Q: What does a collision-limit estimate on PBE0-D3(BJ) give for the gas-phase reaction MoI → Mo + I (remark: not checked against measurements)?
A: The upper-limit estimate of log10(k∞ / s⁻¹) at T = 200 °C is -13.4, the upper-limit estimate of log10(k∞ / s⁻¹) at T = 300 °C is -8.6 and the upper-limit estimate of log10(k∞ / s⁻¹) at T = 400 °C is -5.2.

Task: estimate the HSE06 on r2SCAN geometries result for an O atom (bonded to 1 In, 1 Ga and 2 Zn; 3.60 Å from the defect) at interstitial H (charge +1; as a hydroxyl; nearest metals In at 2.5 Å, In at 2.6 Å, In at 2.7 Å, Zn at 2.9 Å and Ga at 3.2 Å) in low-density amorphous structure of InGaZnO₄ at 4.75 grams per cubic centimetre (remark: such values missed their lab check; a learned potential made the glass).
Answer: NQCC C_Q for ¹⁷O 3.41 MHz

Q: What does PBEsol ΔSCF on r2SCAN+rVV10 geometries give for a Cl atom (in CH3AlCl; bonded to Al; accepting an H bond from O) of reacted AlMe2Cl (split into CH3AlCl (on O) and CH3 (on Si)) on dried amorphous SiO₂ surface with strained, exposed Si and a free OH density of 1.4 nm⁻² (coverage = 0.69/nm2) (remark: its lab check passed, but had no case like this; one small patch, and a learned potential made the glass; the surface is metastable, as it has a lower form; other products may be lower)?
A: The binding energy Eb of the chlorine 2p3/2 level with respect to the vacuum level of the surface without adsorbates (calibrated to one measured line) is 205.58 eV.

Q: What does ωB97M-V//ωB97X-D3(BJ) give for the reaction C₂HF₃⁺(g) → CF₂⁺(g) + CHF(g) (parent molecule: trifluoroethylene) (remark: not checked against measurements)?
A: The dissociation energy at 0 K is 6.09 eV.

Q: What does LAK on r2SCAN+rVV10 geometries give for Re-substituted 2H-MoTe₂ (P63/mmc, 4.17% of Mo replaced, N_Re = 5.4×10²⁰ cm⁻³) (bulk layered crystal, periodic array of neutral dopants, at the undoped r2SCAN+rVV10 lattice, site symmetry mm2, no spin-orbit coupling) (remark: not checked against measurements; another form is close in energy, and other methods may prefer it)?
A: The relative conduction band velocity at EF assuming one electron per dopant (doped over undoped, with the dopant-array band-folding correction) is 0.98, the unfolded CB spectral weight at EF assuming 1 e⁻ per dopant is 87 %, the rhenium admixture in the conduction band at the level reached if each dopant gave one electron is 4.6 % and the percentage contribution of the replaced atom to the undoped conduction band, at the level it would fill to if each dopant gave one electron is 3.1 %.

Q: What does DLPNO-CCSD(T)/CBS//B3LYP-D4 plus ωB97M-V/SMD solvation give for the aqueous cleavage of the Si-H bond of SiH(SiH3)2-H (a cluster model of silicon) by HF with H3O⁺ (3 further explicit waters, etchant at 1 mol/L, its parts already together, direct path with no adduct) (remark: this method missed its lab check)?
A: The relative Gibbs energy of the pre-reactive complex (25 °C, separated reactants as zero) is 35.1 kJ mol⁻¹, the ΔG(separated reactants → TS) at 25 °C for Si–H rupture accompanied by Si–F formation and 3 H transfers is 112.6 kJ mol⁻¹ and the Gibbs free energy of the product complex relative to the separated reactants at 25 °C is -30.6 kJ mol⁻¹.

Task: estimate the r2SCAN result for the nitrogen–nitrogen complex (N_{O}–N_{O}) in wurtzite ZnO (charge +2, C1 symmetry, atom: the other of the defect's two N, with 1 N and 2 Zn as neighbours) (remark: the structure may be metastable in r2SCAN; the structure changed as it relaxed).
Answer: ωE (stiffest axis, all other atoms clamped) 1600 1/cm, second-highest vibrational wavenumber from the single-atom partial Hessian (all other atoms frozen) 228 1/cm and Einstein wavenumber along the softest principal axis (all other atoms fixed) 144 1/cm

Q: What does r2SCAN+rVV10 give for the reaction Si-O + H2 → Si-H + H-O of one molecule with one Si-O bond in amorphous SiO₂ with one OH group per six Si atoms (Si₃₆O₇₅H₆ model) (for one representative 1.61 Å Si–O bond, attacked Si coordinated by 4 O, leaving O by 2 Si, Si–O–Si angle 134°) (remark: barely checked against measurements; the glass is a bond-switching model; probably about 0.2 eV too low, to judge by coupled cluster on molecules)?
A: The saddle-point energy (isolated molecule + pristine glass taken as zero) is 2.64 eV and the barrier to reaction from the molecule's energetically most favourable state beside the bond is 2.74 eV.

Task: estimate the r2SCAN+rVV10 result for Si(110), each top Si atom capped by one H, after adsorption of 1.6 H nm⁻² (surface area of 1.25 nm² per cell) (remark: a rebuilt layer, which a real surface needn't reach).
Answer: average Bader charge, before surface modification, on surface Si atoms that receive 1 added H 0.33 e, ⟨q_Bader⟩ after modification, surface Si coordinated by 1 added H 1.01 e, mean interatomic distance, prior to modification, along the Si–Si back bonds that stay intact, for surface Si binding 1 added H 2.349 Å and mean Si–Si back-bond length after modification, intact back bonds of surface Si bonded to 1 added H 2.352 Å

Q: What does B3LYP-D4/C-PCM give for the first transition state in the aqueous cleavage of the Si-N bond of Si(NH2)2(OH)-N(SiH3)2 (a cluster model of silicon nitride) by acid hydrolysis with H3O⁺ (3 further explicit waters, etchant at 1 mol/L, associative path; at this point: Si-O forms)?
A: The distance between the central Si and the leaving N is 1.713 Å, the magnitude of the imaginary vibrational frequency is 55 1/cm, the Si···O distance for the bond being formed is 2.550 Å and the angle between the incoming and leaving groups at the reaction center is 86 °.

Task: estimate the r2SCAN on r2SCAN+rVV10 geometries result for a surface N atom (bonded to H and Si, and to Hf of the adsorbate; accepting an H bond from N; 0.1 Å above the adsorbate-free surface's top heavy atom) beside the adsorbed product of the step N-Hf(NH2)(NEtMe)2* + NH3 → N-Hf(NH2)2(NEtMe)* + HNEtMe (earlier: Hf(NEtMe)4 binds at N-H and loses NEtMe as HNEtMe, then NH3 replaces the grafted group's NEtMe with NH2, releasing HNEtMe) on β-Si₃N₄(0001) termination carrying 6.0 NH₂ + 6.0 NH per nm² (coverage = 0.67/nm2) (remark: the product may have lower forms).
Answer: ground-state Bader charge of N -1.80 e and final-state Bader charge of N, including the core-hole charge -1.48 e

Q: What does rev-vdW-DF2 give for nitrogen diffusion from below toward the W(110) surface (1.8 nitrogen atoms per square nanometer, reaching the best surface site from the best buried site no deeper than 2.15 Å)?
A: The overall barrier height excluding zero-point energy is 0.16 eV, the ZPE(TS) − ZPE(IS) is -0.02 eV and the pre-exponential factor at 300 °C is 6.1e+12 s⁻¹.

Q: What does rev-vdW-DF2 give for an ordered monolayer of the alkyne C14H26 (R-C≡CH → RCC* + ½ H2, R = dodecyl) on unfunctionalized TiN(100) (4.48 molecules per square nanometre, with 2 in the computational cell)?
A: The number of gauche defects in the chains is 0 per cell, the mean number of adsorbate–substrate bonds is 1 per molecule and the average adsorbate–substrate bond length d(C–Ti) is 2.07 Å.

Q: What does r2SCAN+rVV10 give for polar orthorhombic (Pca21) ZrO2 with Sn on 6.25% of the cation sites and uncompensated vacancies on 1.56% of the O sites (stress-free, one quasi-random Zr30Sn2O63 cell, single domain, axis 1 the long one and 3 along the polarization as counted from fluorite)?
A: The clamped-ion e33 is 0.66 C m⁻², the e33^int is -2.33 C m⁻² and the elastic constant C33 without internal-strain relaxation is 412 GPa.

Q: What does a mean-field microkinetic model on RPBE//rev-vdW-DF2 (worse than guessing on published processes) give for thermal ALD of ruthenium on Ru(0001) with RuCp(CO)2Et as the precursor and HCOOH as the co-reactant (doses: 10 Pa for 2 s then 100 Pa for 10 s, with 5 s purges) (remark: this model missed its lab check; the model has no sink for the precursor's carbon, so any that stays limits growth; no growth of Ru, with solid C favoured; that may be false, as this functional puts deposition too far uphill; not yet steady)?
A: The net Ru atom uptake per ALD cycle at 100 °C is 0.013 atoms/nm², the net Ru atom uptake per ALD cycle at 200 °C is 0.00 atoms/nm² and the net Ru atom uptake per ALD cycle at 300 °C is 0.0059 atoms/nm².

Q: What does ωB97M-V//ωB97X-D3(BJ) give for gaseous Ir(SiH3)(CO) (name: carbonyl(silyl)iridium) (remark: not checked against measurements)?
A: The vertical ionisation energy (VIE) is 8.13 eV, the vertical electron affinity is 1.15 eV and the vertical photodetachment energy of the anion is 3.06 eV.

Q: What does r2SCAN+rVV10//rev-vdW-DF2 give for SiF* + H* → HF* + Si* on the silicon-terminated (111) surface of NiSi₂ (remark: the same calculation in rev-vdW-DF2 missed its lab check)?
A: The ETS − EIS, with the reactants adsorbed separately as the initial state is 2.06 eV.

Task: estimate the scalar-relativistic r2SCAN result for a two-atom system of uncharged He and Os in free space (unrestricted formalism, lowest electronic state obtained).
Answer: excess of α over β electrons at an interatomic distance of 2.6 Å 4, excess of α over β electrons at an interatomic distance of 2.8 Å 4 and excess of α over β electrons at an interatomic distance of 3 Å 4

Task: estimate the rev-vdW-DF2 result for outdiffusion of atomic hydrogen at the nickel/silicon-terminated NiSi(111) surface (axes b < a < c, the most weakly bound atom of an adsorbed layer of 10.4 H atoms/nm² (8 per cell), with the others left on the surface, from its most stable site 2.15 to 4.3 Å deep to that up to 2.15 Å deep) (remark: not checked against measurements).
Answer: overall barrier height excluding zero-point energy 0.35 eV, ZPE(TS) − ZPE(IS) 0.01 eV and pre-exponential factor at 300 °C 9e+12 s⁻¹

Task: estimate the r2SCAN result for an O atom (bonded to 4 In; 3.88 Å from the defect) at an O vacancy holding one H (charge -1; as H on metal; the missing O was bonded to 2 In and 2 Ga; nearest metals Ga at 2.0 Å, In at 2.1 Å, In at 2.2 Å, Ga at 2.2 Å and In at 3.5 Å) in amorphous oxide with a metal composition of In:Ga:Zn = 3:2:1 (remark: not checked against measurements; a learned potential made the glass; metals trap two of the electrons, and in HSE06 such forms are almost never as stable as charge +1; without the cell's charged background, about 0.2 eV higher per unit of positive charge; with the core hole its sign may differ).
Answer: initial-state ΔBE(O 1s) vs. the O mean in the defect-free film -0.37 eV and initial-state O 1s core-level binding energy shift relative to the same atom in the defect-free structure 0.08 eV

Task: estimate the ωB97M-V//ωB97X-D3(BJ) result for the gas-phase dissociative ionization e⁻ + Se(SiMe3)F → SeF + SiMe3⁺ + 2 e⁻ (remark: not checked against measurements).
Answer: thermochemical onset at 0 K 9.44 eV

Task: estimate the HSE06 result for substitutional antimony on the sulfur site in sphalerite (ZnS) (remark: a charge may not be stable; not checked against measurements).
Answer: most positive thermodynamically stable charge state 3 e

Task: estimate the rev-vdW-DF2 result for one palladium atom incorporated on the scandium sublattice of Al₃Sc at 0.2 Å below the Al/Sc-terminated (111) face (remark: this method missed its lab check on pure metals).
Answer: substitutional energy of Pd at the Sc site (μ_Pd and μ_Sc from the pure solids) 0.53 eV and E_segr from a like site at 4.9 Å depth to this site (negative if exothermic) -0.72 eV

Task: estimate the rev-vdW-DF2 result for Bi_S in free-standing monolayer 1T-SnS₂ (remark: a lower bound, as the guest's own compounds aren't counted; not checked against measurements).
Answer: formation enthalpy of the neutral defect in the Sn-rich limit, with the Bi chemical potential set by solid Bi 1.53 eV and formation enthalpy of the neutral defect in the S-rich limit, with the Bi chemical potential set by solid Bi 2.08 eV

Q: What does r2SCAN+rVV10 give for one Ar atom in HfO₂ (amorphous) (transition state with closest guest–host pair Ar···O at 2.39 Å, in one cell's bottleneck, bounded by a ring of 5 Hf plus 5 O and centred 1.35 Å from the nearest atom of the glass without the guest) (remark: a learned potential made the glass; bonds of the glass change; a lower path may be missing)?
A: The Bader topological charge of Ar is -0.04 e, the maximum host-atom displacement is 1.41 Å and the strain energy of the glass network is 4.30 eV.

Task: estimate the HSE06 + Boltzmann transport with a constant relaxation time result for La₇Ir₃ (P6₃mc, no. 186) (after r2SCAN structural relaxation) (remark: the same calculation in r2SCAN missed its lab check on Hall coefficients for a constant mean free path).
Answer: ordinary RH (B ∥ a, B → 0, 295 K) 7.11 ×10⁻¹⁰ m³/C, ordinary part of the weak-field Hall coefficient at 295 K for H//c (RH < 0 if electron-like) 25.9 ×10⁻¹⁰ m³/C and direction-averaged initial slope dρ_H/dB of the ordinary Hall resistivity at 295 K (negative if electron-like) 13.4 ×10⁻¹⁰ m³/C

Task: estimate the LAK on r2SCAN geometries result for a Zn atom (bonded to 4 O; 2.30 Å from the defect) at interstitial H (charge +1; as a hydroxyl; nearest metals Zn at 2.3 Å, In at 2.5 Å, Zn at 2.6 Å, In at 2.7 Å and Zn at 3.2 Å) in amorphous oxide with a metal composition of In:Ga:Zn = 1:1:2 (remark: such values missed their lab check; a learned potential made the glass).
Answer: ⁶⁷Zn NQCC (C_Q) -9.3 MHz

Task: estimate the PBEsol result for antipolar orthorhombic (Pbca) HfO2 with Zr on 25% of the cation sites, with the dopants filling adjacent cation planes in turn, normal to the polar phase's a axis (no external stress, supercell composition Hf₂₄Zr₈O₆₄).
Answer: pseudocubic lattice parameter, shortest axis 4.998 Å, intermediate pseudocubic lattice constant 5.052 Å and longest pseudocubic lattice constant 5.226 Å

Q: What does binary-encounter-Bethe (BEB) theory on Hartree-Fock orbitals with an ωB97M-V threshold give for gaseous Cu(nacnac)(NH3) (name: ammine(N,N'-dimethyl-2,4-pentanediiminato)copper) (remark: not checked against measurements; Hartree-Fock's electronic state may differ from DFT's)?
A: The σ_max (total electron-impact ionization) is 27.6 Å² and the electron energy at the ionization cross section maximum is 83 eV.

Q: What does r2SCAN+rVV10 give for the etch step *MoO2 + *F → MoO2F(g) (the Mo is an adatom, and takes F from the terrace) on Mo(110) with 0.9×10¹⁴ cm⁻² F adsorbed on the terrace (surface area of 1.12 nm² per cell) (remark: the open-shell product is less sure)?
A: The ZPE correction to ΔEr to the separated products is -0.01 eV.

Q: What does r2SCAN give for dissolved Ta in Ti2N (P42/mnm) (rich limits set by the pure elements or spontaneous vacancies, ignoring other compounds) (remark: this method missed its lab check)?
A: The Q (V_Ti mechanism, equilibrium, Ti-rich, from the most stable site) is 6.85 eV and the activation energy for Ti-vacancy-mediated diffusion at equilibrium under N-rich conditions, referenced to the most stable site is 4.65 eV.

Task: estimate the harmonic transition-state theory on RPBE//rev-vdW-DF2 result for the decomposition of adsorbed MoOI₄ to adsorbed MoI₄ and adsorbed O on the silicon-terminated (10-11) face of hexagonal MoSi₂ (remark: the saddle has no imaginary mode on a rigid slab; further bonds break past the saddle).
Answer: lg(k_fwd/s⁻¹) at 200 °C 9.7, lg(k_fwd/s⁻¹) at 300 °C 10.2, lg(k_fwd/s⁻¹) at 400 °C 10.5 and log₁₀ of the surface reaction probability per collision from the gas phase at 300 °C 0.0